Simulation summary

DFT-r2SCAN gives P trapped at a vacancy of Ta in TaN (space group P-62m) (the lowest of the inequivalent Ta sites, P next to 3 N) a Bader charge on P of 1.43 e and a QTAIM atomic basin volume of P of 9.8 Å^3.
DFT-r2SCAN predicts that P on Ir's site in amorphous Ir45Ta55 (mean over sites) (remark: a learned potential made the glass) has a Bader charge of P of -0.90 e, an atoms-in-molecules (AIM) volume of P of 16.1 Å^3, an on-site magnetic moment of P of 0 μ_B and a shortest P–X distance (X = any atom) of 2.47 Å.